Calculated properties

the reaction Mo((CH3)3CNH)((CH3)3CN)N* → Mo((CH3)3CN)2N* + H* on Mo/N-terminated β-Mo2N(001) by harmonic transition-state theory on rev-vdW-DF2 (remark: this method missed its lab check on barriers; the program warned about an electronic state; the barrier may be far too high, as the path may not begin at the reactant's lowest pose) -> log10 k$_{f}$(200 °C) in s⁻¹ 2.4, log10 k$_{f}$(300 °C) in s⁻¹ 4.3, log10 k$_{f}$(400 °C) in s⁻¹ 5.7, log10(k$_{rev}$/s⁻¹) at 300 °C, per site at unit coverages 3.2
the reaction Si3H8* → SiH3SiH2SiH2* + H* on Si-terminated PtSi(011) (axes b < a < c) precovered with 5.1 F per nm², 1.58 nm² cell by harmonic transition-state theory on optB88-vdW//rev-vdW-DF2 (remark: the same calculation in rev-vdW-DF2 missed its lab check on clean surfaces' barriers; it may split as it lands) -> log10 k$_{f}$(200 °C) in s⁻¹ 7.1, log10 k$_{f}$(300 °C) in s⁻¹ 8.0, log10 k$_{f}$(400 °C) in s⁻¹ 8.5
reaction CH$_{3}$CH$_{2}$CH$_{3}$* → CH$_{3}$CH$_{2}$CH$_{2}$* + H* on Si-terminated ZrSi$_{2}$(021) (axes c < a < b) by harmonic transition-state theory on r2SCAN+rVV10//rev-vdW-DF2 (remark: the same calculation in rev-vdW-DF2 missed its lab check on barriers; the barrier may be too low, as DFT didn't follow the whole path) -> log10 k$_{f}$(200 °C) in s⁻¹ -1.2, log10 k$_{f}$(300 °C) in s⁻¹ 1.0, log10 k$_{f}$(400 °C) in s⁻¹ 2.6, log10(k$_{rev}$/s⁻¹) at 300 °C, per site at unit coverages -6.5, log10 of the reactive sticking coefficient at 300 °C -11.7
Zn(C$_{2}$H$_{5}$)F* → Zn(C$_{2}$H$_{5}$)* + F* on Pt(111) by harmonic transition-state theory on RPBE//rev-vdW-DF2 -> log10 k$_{f}$(200 °C) in s⁻¹ 10.7, log10 k$_{f}$(300 °C) in s⁻¹ 11.0, log10 k$_{f}$(400 °C) in s⁻¹ 11.3, log10(k$_{rev}$/s⁻¹) at 300 °C, per site at unit coverages 12.2, log10 of the reactive sticking coefficient at 300 °C -3.8
the reaction Ta(HF)(NH)* → Ta(NH)* + HF* on N-terminated ε-TaN(10-11) by harmonic transition-state theory on RPBE//rev-vdW-DF2 (remark: freeing the products takes more than this barrier; a reactant or product has no intact minimum; further bonds break past the saddle) -> log10 k$_{f}$(200 °C) in s⁻¹ 12.7, log10 k$_{f}$(300 °C) in s⁻¹ 12.7, log10 k$_{f}$(400 °C) in s⁻¹ 12.7
reaction CoCp2* → Co(Cp)* + (Cp)* on Co/Si-terminated CoSi(100) precovered with 10.2 H per nm², in-plane cell area 1.56 nm² by harmonic transition-state theory on optB88-vdW//rev-vdW-DF2 (remark: the same calculation in rev-vdW-DF2 missed its lab check on clean surfaces' barriers; includes a transfer of charge that depends on the cell, and is probably overstated; a lower path may have been missed; DFT didn't follow the whole path; may be too fast, as any rise to the separated fragments isn't counted) -> log10 k$_{f}$(200 °C) in s⁻¹ -1.8, log10 k$_{f}$(300 °C) in s⁻¹ 0.7, log10 k$_{f}$(400 °C) in s⁻¹ 2.5
the reaction CH3CCHC* → CH2CCHC* + H* on Sc/Si-terminated ScSi(010) (axes c < a < b) by harmonic transition-state theory on r2SCAN+rVV10//rev-vdW-DF2 (remark: the same calculation in rev-vdW-DF2 missed its lab check on barriers) -> log10 k$_{f}$(200 °C) in s⁻¹ 0.6, log10 k$_{f}$(300 °C) in s⁻¹ 2.7, log10 k$_{f}$(400 °C) in s⁻¹ 4.2, log10(k$_{rev}$/s⁻¹) at 300 °C, per site at unit coverages 6.2
decomposition of adsorbed HCO to adsorbed CH and adsorbed O on silicon-terminated HfSi(210) (indexed with b < c < a) by harmonic transition-state theory on RPBE//rev-vdW-DF2 -> log10 k$_{f}$(200 °C) in s⁻¹ 4.3, log10 k$_{f}$(300 °C) in s⁻¹ 5.8, log10 k$_{f}$(400 °C) in s⁻¹ 6.9, log10(k$_{rev}$/s⁻¹) at 300 °C, per site at unit coverages -6.8
scission of surface-bound SiHN(CH$_{3}$)$_{2}$ into surface-bound N(CH$_{3}$)$_{2}$ and SiH on the Si/Ti termination of Ti$_{5}$Si$_{3}$(0001) by harmonic transition-state theory on rev-vdW-DF2 (remark: this method missed its lab check on barriers; the program warned about an electronic state) -> log10 k$_{f}$(200 °C) in s⁻¹ 3.5, log10 k$_{f}$(300 °C) in s⁻¹ 5.3, log10 k$_{f}$(400 °C) in s⁻¹ 6.6, log10(k$_{rev}$/s⁻¹) at 300 °C, per site at unit coverages 4.2
dissociation of adsorbed SiFCH$_{3}$ into adsorbed CH$_{3}$ and SiF on Ni/Si-terminated NiSi(010) (lattice parameters b < a < c) by harmonic transition-state theory on rev-vdW-DF2 (remark: this method missed its lab check on barriers) -> log10 k$_{f}$(200 °C) in s⁻¹ 6.5, log10 k$_{f}$(300 °C) in s⁻¹ 7.4, log10 k$_{f}$(400 °C) in s⁻¹ 8.1, log10(k$_{rev}$/s⁻¹) at 300 °C, per site at unit coverages 4.2
the reaction Rh(cod)(Cp)* + O* → Rh(Cp)* + cyclo[CH(O)CH2CH2CHCHCH2CH2CH]* on Rh(111) precovered with 5.1 O per nm², 1.57 nm² cell, cod: 1,5-cyclooctadiene by harmonic transition-state theory on optB88-vdW//rev-vdW-DF2 (remark: the same calculation in rev-vdW-DF2 missed its lab check on clean surfaces' barriers; the barrier may be too high, as the path starts above the reactants' lowest state; only an estimate, as no saddle converged; may be too fast, as any rise to the separated fragments isn't counted) -> log10 of the forward rate constant in site⁻¹ s⁻¹ at 200 °C and unit coverages -17.2, log10 of the forward rate constant in site⁻¹ s⁻¹ at 300 °C and unit coverages -12.0, log10 of the forward rate constant in site⁻¹ s⁻¹ at 400 °C and unit coverages -8.3
surface reaction MoO(CH$_{2}$CHCH$_{2}$)_ads → MoO_ads + CH$_{2}$CHCH$_{2}$_ads over Mo(111) by harmonic transition-state theory on rev-vdW-DF2 (remark: this method missed its lab check on barriers; DFT didn't follow the whole path) -> log10 k$_{f}$(200 °C) in s⁻¹ 7.6, log10 k$_{f}$(300 °C) in s⁻¹ 8.7, log10 k$_{f}$(400 °C) in s⁻¹ 9.5, log10(k$_{rev}$/s⁻¹) at 300 °C, per site at unit coverages 9.9